Calculated properties

hydroxylated hexagonal (wurtzite) ZnO(10-10) with terminal OH at 3.0, bridging OH at 3.0 and H<sub>2</sub>O at 3.0 per nm², Si atom (in Cl3Si; bonded to 3 Cl, and to O of the surface) of the adsorbed product of the step O-H* + SiCl4 → O-SiCl3* + HCl, coverage 0.75 per nm² by r2SCAN ΔSCF on r2SCAN+rVV10 geometries (remark: its lab check passed, but had no case like this; the product may have lower forms) -> E<sub>B</sub>(Si 2p3/2) (adsorbate-free surface E<sub>vac</sub> = 0, calibrated to one experimental line) 107.85 eV
the intermediate in the aqueous cleavage of the Si-O bond of Si(OH)2F-OSiH3 (a cluster model of SiO2) by F⁻, 2 further explicit waters, etchant at 1 mol/L, associative path; at this point: adduct by B3LYP-D4/C-PCM -> Si–O distance to the leaving group 1.668 angstrom
CH<sub>3</sub>CH<sub>2</sub>OH* decomposition to CH<sub>2</sub>CH<sub>2</sub>OH* + H* over Ir(111) in the presence of coadsorbed ethylcyclopentadienyl (EtCp) at 1.9 nm⁻², 1.61 nm² cell by harmonic transition-state theory on rev-vdW-DF2 (remark: this method missed its lab check on clean surfaces' barriers; any barrier to entering the layer is left out) -> log10 of the reactive sticking coefficient at 300 °C, neglecting site blocking by the layer -5.7
amorphous In-Ga-Zn oxide (In:Ga:Zn = 3:2:1), In atom (bonded to 5 O; 3.94 Å from the defect) at an O vacancy (charge +2; the missing O was bonded to 1 In, 2 Ga and 1 Zn; nearest metals In at 2.3 Å, Ga at 2.3 Å, Ga at 2.4 Å, Zn at 2.9 Å and Ga at 3.0 Å) by LAK on r2SCAN geometries (remark: such values missed their lab check, which had only other elements; a learned potential made the glass) -> ¹¹⁵In quadrupolar coupling constant C_Q -320 MHz
amorphous In-Ga-Zn oxide (In:Ga:Zn = 10:1:1), O atom (bonded to 2 In, 1 Ga and 1 Zn; 3.01 Å from the defect) at an O vacancy holding one H (charge +1; as H on metal; the missing O was bonded to 2 In and 1 Ga; nearest metals Ga at 2.0 Å, In at 2.3 Å, In at 2.7 Å, Zn at 3.7 Å and Ga at 3.8 Å) by r2SCAN meta-GGA (remark: such values missed their lab check; a learned potential made the glass) -> C_Q (e²qQ/h) of ¹⁷O -2.60 MHz, η<sub>Q</sub> 0.48
polar orthorhombic (Pca21) Hf0.5Zr0.5O2 with Sr on 3.12% of the cation sites and compensating vacancies on 1.56% of the O sites, clamped to the polar phase's (111) plane at -2% biaxial strain, in its own lowest orientation, one quasi-random Zr16Hf15SrO63 cell by HSE06 on r2SCAN+rVV10 geometries (remark: not checked against measurements) -> HOMO energy relative to the polar Pca2_1 film, anion-aligned 0.00 eV, conduction-band-minimum shift from the polar Pca21 film's value, anion-aligned 0.00 eV
Ni(111) with an adatom, reaction Ni* + 2 HCl(g) + N2H4(g) → NiCl2(N2H4)(g) + H2(g) at the added Ni atom (originally bonded to 3 Ni), 1.30 nm² cell by rev-vdW-DF2//r2SCAN+rVV10 (remark: not checked against measurements) -> overall reaction energy per removed atom -0.87 eV
bare β-Si3N4(0001), surface Si atom (bonded to 3 N, and to C of the adsorbate; 0.2 Å below the adsorbate-free surface's top heavy atom) beside intact adsorbed Ru(EtCp)2, coverage 0.67 per nm² by r2SCAN ΔSCF on r2SCAN+rVV10 geometries (remark: its lab check passed, but had no case like this; the surface is metastable, as it has a lower form; partly dissociated, with a bond stretched by over 18%) -> E<sub>B</sub>(Si 2p3/2) (adsorbate-free surface E<sub>vac</sub> = 0, calibrated to one experimental line) 106.05 eV, binding energy offset of the silicon 2p3/2 photoemission peak from the substrate's own peak -0.76 eV, Si 2p3/2 initial-state shift vs. the substrate line -0.58 eV, final-state (screening) contribution to the Si 2p3/2 binding energy shift from the substrate line -0.18 eV
hydroxylated anatase TiO2(001), with 4.7 terminal OH per nm², surface Ti atom (bonded to 4 O, and to O of the adsorbate; 1.5 Å below the adsorbate-free surface's top heavy atom) beside reacted acetone (turned into C3H7O2 (with OH from the slab, on Ti)), coverage 0.78 per nm² by r2SCAN on r2SCAN+rVV10 geometries (remark: the real surface's full reconstruction is left out; other products may be lower) -> initial-state Bader charge of Ti (no core hole) 2.28 e, final-state partial charge on Ti from Bader analysis, including the charge of the core hole 2.07 e
In-Ga-Zn oxide (amorphous, 2:1:1 metal atomic ratio), O atom (bonded to 1 In, 1 Ga and 1 Zn; 3.44 Å from the defect) at interstitial H (charge +1; as a hydroxyl; nearest metals Zn at 2.6 Å, In at 2.7 Å, In at 3.0 Å, In at 3.0 Å and In at 3.0 Å) by LAK on r2SCAN geometries (remark: such values missed their lab check; a learned potential made the glass; includes a lasting rearrangement of the glass) -> C_Q (e²qQ/h) of ¹⁷O 5.14 MHz
MgSiO<sub>3</sub> in non-crystalline form, reaction Si-O + H2 → Si-H + H-O of one molecule with one Si-O bond, at one 1.63 Å bond picked as typical, with the attacked Si bonded to 4 O, and the leaving O to 1 Si and 2 Mg at angles of 117° and 125° to the bond, in the product by r2SCAN+rVV10 (remark: a learned potential made the glass; other bonds change too) -> d(Si–O) between the attacked and leaving atoms 2.62 angstrom, r(Si_attacked–H_mol) for the molecule's attacking atom 1.52 angstrom, d(H_attacking–H_transferred) 2.89 angstrom, O(leaving)–H(transferred) distance 0.97 angstrom
MoBr4 adsorbed on Mo(110) precovered with 10.7 O per nm², 1.12 nm² cell by rev-vdW-DF2 (remark: a bond is so stretched that an adsorbate may be little more than its pieces; the layer rearranges into a higher form than its reference, and a lower one may exist; it may split as it lands; the layer has a lower arrangement that the search missed) -> nearest-neighbour distance from adsorbate Mo to surface Mo 2.67 angstrom, shortest adsorbate-to-substrate Br–Mo bond distance 2.62 angstrom, maximum Mo–Br bond distance in the adsorbate 2.91 angstrom
amorphous SiO<sub>2</sub> with a free OH coverage of 1.4 per nm², ligand transfer O* + COCl2 → O-COCl* + Cl*, which hands Cl to a top Si atom (originally bonded to 4 O), 1.45 nm² cell by transition-state theory on r2SCAN+rVV10 (remark: not checked against measurements; one patch of a glass that a learned potential made; the site is in a strained three-membered ring; the surface is metastable, as it has a lower form) -> log10(rate/s⁻¹) per free site, from the gas at 1 Torr and 150 °C -12.0, log10(rate/s⁻¹) per free site, from the gas at 1 Torr and 250 °C -9.6, log10(rate/s⁻¹) per free site, from the gas at 1 Torr and 350 °C -7.9, log10 of the kinetic constant in s⁻¹ for the adsorbed molecule passing over the barrier at 150 °C -6.0, log10 of the kinetic constant in s⁻¹ for the adsorbed molecule passing over the barrier at 250 °C -2.6, log10 of the kinetic constant in s⁻¹ for the adsorbed molecule passing over the barrier at 350 °C -0.2
WO<sub>3</sub> in non-crystalline form, reaction W-O + HF → W-F + H-O of one molecule with one W-O bond, at one 1.71 Å bond picked for a low transition state, with the attacked W bonded to 5 O, and the leaving O to 1 W by r2SCAN+rVV10 (remark: this method missed its lab check on reaction energies; a learned potential made the glass; other bonds change too; its cells are open ones, with large voids; the search is unsure in glasses with a metal; the attacked bond doesn't fully break) -> Δ<sub>r</sub>E relative to the infinitely separated molecule and glass, negative if exoergic -1.43 eV
initially bare Rh(100), after adsorbing 0.9 F per nm², reaction F(g) → F(surface), 1.15 nm² cell by r2SCAN+rVV10 (remark: this method missed its lab check; its electronic state is in doubt) -> ΔE<sub>r</sub> averaged over coverage from 0 to this value -3.99 eV
Ti(C<sub>6</sub>H<sub>6</sub>)<sub>2</sub>(NH<sub>3</sub>)(a) → Ti(C<sub>6</sub>H<sub>6</sub>)<sub>2</sub>(a) + NH<sub>3</sub>(a), TiN(100), N/Ti termination by harmonic transition-state theory on r2SCAN+rVV10//rev-vdW-DF2 (remark: the same calculation in rev-vdW-DF2 missed its lab check on barriers) -> log10 of the rate constant of the forward reaction in s⁻¹ at 200 °C 11.2, log10 of the rate constant of the forward reaction in s⁻¹ at 300 °C 11.4, log10 of the rate constant of the forward reaction in s⁻¹ at 400 °C 11.6, lg(k<sub>rev</sub>/s⁻¹) at 300 °C, site-normalised, unit coverages 2.5
reaction Co(acac)2(g) + 1/2 chd(g) → Co(s) + 9/2 C2H4(g) + 4 CO(g), acac: acetylacetonate, chd: 1,3-cyclohexadiene by r2SCAN+rVV10//rev-vdW-DF2 (remark: this method missed its lab check, putting depositions too far uphill) -> ΔE<sub>elec</sub> of reaction 7.98 eV, free energy of reaction, ΔG<sub>r</sub>, at 200 °C and a partial pressure of 1 bar for each gas 1.95 eV, free energy of reaction, ΔG<sub>r</sub>, at 300 °C and a partial pressure of 1 bar for each gas 0.83 eV, free energy of reaction, ΔG<sub>r</sub>, at 400 °C and a partial pressure of 1 bar for each gas -0.29 eV
α-aluminium oxide, O self-interstitial paired with Al-site Ge, charge 0, spin 1/2, about C1 symmetry, nucleus: O with 4 Al at 1.82 to 1.99 Å, 2.16 Å from the atom with the most spin by HSE06 hybrid DFT (remark: this charge is never the stable one) -> isotropic ¹⁷O HFCC -30.0 MHz, ¹⁷O anisotropic hfi parameter (A∥ − a)/2 -7.90 MHz, quadrupolar coupling constant χ of oxygen-17 2.08 MHz, quadrupolar asymmetry parameter η<sub>Q</sub> 0.72, N↑ − N↓ in the atom's Voronoi cell 0.043 electrons, l = 0 projected spin population in the atom's PAW sphere 0.004 electrons
aluminium nitride, Al-site Cr, charge 0, spin 3/2, about Cs symmetry, nucleus: Al with 4 N at 1.89 to 1.90 Å, 3.11 Å from the atom with the most spin, mean of 2 alike by PBEsol on HSE06 geometries (remark: the isotropic part lacks core polarization) -> isotropic hyperfine parameter a for ²⁷Al 7.58 MHz, axial part b of the aluminum-27 hyperfine interaction (A∥ = A<sub>iso</sub> + 2b) 0.76 MHz
O vacancy with added F near the amorphous La<sub>2</sub>O<sub>3</sub>/amorphous SiO<sub>2</sub> interface, 3.1 Å into the amorphous La2O3 from interface 1 by HISS (remark: one site in one model; the glass itself may hold the carrier; the same calculation in HSE06 missed its lab check) -> +1/0 CTL referenced to the VBM of amorphous La<sub>2</sub>O<sub>3</sub> 4.65 eV, 0/-1 CTL referenced to the VBM of amorphous La<sub>2</sub>O<sub>3</sub> 4.98 eV
(001)-oriented monoclinic HfO<sub>2</sub> between two (111)-oriented TiN electrodes, Hf atom (bonded to 5 O at 1.97 to 2.23 Å; bonded to the added O; 2.6 Å into the monoclinic HfO2(001) from the electrode's outer plane) at interstitial O (0.9 Å outside the electrode's outer plane) in a stack by LAK ΔSCF on r2SCAN geometries (remark: atoms' shifts narrowly missed their lab check; one small model of the interface; without the defect, a final state screened by an electron from the metal, up to 1 eV under the poorly screened one; a final state screened by an electron from the metal, up to 1 eV under the poorly screened one; the frozen core made Hf's shifts 21% too large in test molecules) -> Hf 4f core-level shift relative to the same atom in the defect-free structure 0.06 eV
In-Ga-Zn oxide (amorphous, 2:1:3 metal atomic ratio), O atom (bonded to 1 In, 1 Ga and 2 Zn; to 2 In, 1 Ga and 2 Zn without the defect; 3.48 Å from the defect) at interstitial H (charge -1; as H on metal; nearest metals Zn at 1.9 Å, In at 1.9 Å, Zn at 2.1 Å, Zn at 2.2 Å and In at 3.4 Å) by LAK on r2SCAN geometries (remark: such values missed their lab check; a learned potential made the glass; usually not the lowest form at this charge; includes a lasting rearrangement of the glass; the sign means little, as η is near 1) -> C_Q (e²qQ/h) of ¹⁷O -1.51 MHz
C vacancy with added H near the interface of nitrided SiO2 on the polar faces of 4H-SiC, 3.8 Å into the 4H-SiC from interface 1, the Si face, (0001), of 4H-SiC against nitrided SiO2 by HSE06 hybrid DFT (remark: one site in one model; the passivant doesn't stay bonded at the defect; the defect moves or rebonds away from this site; not checked against measurements) -> dissociation energy to interstitial H 4.9 Å inside the 4H-SiC, Fermi level at the bottom of the 4H-SiC conduction band 0.67 eV
free-standing (101) slab of polar orthorhombic (Pca21) Hf<sub>0.5</sub>Zr<sub>0.5</sub>O<sub>2</sub> with 6 cation layers, polar axis c, Hf and Zr in alternate planes, bare by r2SCAN on r2SCAN+rVV10 geometries (remark: not checked against measurements; it may have no barrier to the lower form; only metastable) -> vacuum level of the positively polarized surface relative to the negatively polarized surface -0.90 eV
In-Ga-Zn oxide (amorphous, 1:1:2 metal atomic ratio), O atom (bonded to 1 Ga and 2 Zn; 3.16 Å from the defect) at an O vacancy with one H 2.1 Å away (charge -1; as H on metal; the missing O was bonded to 1 Ga and 3 Zn; the metals nearest to the vacant site are Ga at 1.5 Å, Zn at 1.7 Å, Zn at 1.8 Å, Zn at 2.0 Å and Zn at 3.3 Å) by r2SCAN meta-GGA (remark: not checked against measurements; a learned potential made the glass; it may ionize in a larger cell; metals trap two of the electrons, and in HSE06 such forms are almost never as stable as charge +1; without the cell's charged background, about 0.2 eV higher per unit of positive charge; with the core hole its sign may differ) -> ΔE<sub>B</sub>(O 1s, initial state) with respect to the pristine-film O average -0.13 eV, initial-state oxygen 1s core-electron binding energy minus that of the same atom without the defect -0.06 eV
nickel at the coincidence-lattice interface between Ru(0001) and the Ta-terminated (0001) face of WC-type TaN, substituting on the most compressed Ru site, one solute atom per 1.01 nm², matched at 16:13 surface cells, rotated by 13.9°, TaN strained by 2.2% and 2.2% by r2SCAN meta-GGA (remark: not checked against measurements; an idealized interface, with no sites tried inside the TaN) -> dopant or impurity segregation energy, bulk Ru substitutional site as zero (negative if trapped) -0.20 eV
graphene-supported single Bi adatom by r2SCAN+rVV10 -> nearest-neighbour distance to C at the preferred adsorption site 3.89 angstrom, elevation above the unadsorbed surface's outermost atom at the energetically lowest site 3.65 angstrom, q<sub>Bader</sub> at the most stable adsorption site 0.03 e, abs(m<sub>s</sub>) of the adatom from Hirshfeld partitioning, lowest-energy adsorption site 2.85 Bohr magnetons
diamond cubic Si (Fd-3m), Ga on Si's site next to interstitial Mn, charge 0, spin 2, about Cs symmetry, nucleus: Mn with 9 Si at 2.45 to 2.80 Å and 1 Ga at 2.49 Å, part of the defect and with the most spin by r2SCAN on HSE06 geometries (remark: not checked against measurements) -> e²Qq/h (⁵⁵Mn) -26.6 MHz
In-Ga-Zn oxide (amorphous, 3:1:2 metal atomic ratio), Zn atom (bonded to 5 O; 3.69 Å from the defect) at an O vacancy holding two H (charge +2; as one H on metal and a hydroxyl; the missing O was bonded to 4 In; nearest metals In at 2.1 Å, In at 2.3 Å, In at 2.3 Å, In at 2.6 Å and Ga at 3.5 Å) by r2SCAN meta-GGA (remark: such values missed their lab check; a learned potential made the glass) -> nuclear quadrupole coupling constant C_Q of ⁶⁷Zn 18.0 MHz, η<sub>Q</sub> 0.28
titanium disilicide (Cmcm), C49 structure, axes a < c < b, in shear on (001) along [100], other stresses relaxed by r2SCAN meta-GGA (remark: past the first instability in r2SCAN) -> true (Cauchy) shear stress when sheared by 17.5% 18.2 GPa, true (Cauchy) shear stress when sheared by 21% 18.4 GPa, true (Cauchy) shear stress when sheared by 24.5% 18.1 GPa, true (Cauchy) shear stress when sheared by 28% 17.3 GPa
Sn_5/GaAs(110) (clean surface), unreacted with the surface by rev-vdW-DF2 (remark: the same calculation in r2SCAN+rVV10 missed its lab check; the flat form isn't level) -> relative energy of the upright or heaped isomer with respect to the flat-lying isomer 0.25 eV
first transition state in the aqueous cleavage of the Sn-O bond of Sn(CH3)2(OH)-OSn(OH)2CH3 (a cluster model of a tin-oxo resist) by F⁻, 3 further explicit waters, etchant at 1 mol/L, a path on which the metal first binds the new group; at this point: Sn-F forms and Sn-O breaks by ωB97M-V/SMD//B3LYP-D4 -> bond order (Wiberg) of the Sn–O linkage to the departing fragment 0.53, q<sub>IAO</sub>(central Sn) 1.75 e, IAO charge on the leaving O -0.89 e, Wiberg index of the developing Sn···F bond 0.05